According to revTPSS, Ge2S5Y2 (P-3m1) (on the lattice of Ge2Bi2S5) has a theoretical lowest direct band-gap energy E_dir of 0.967 eV.
At the PBE0 level, BiSbTe3 (P21/m) shows a theoretical lowest direct band-gap energy E_dir of 1.564 eV.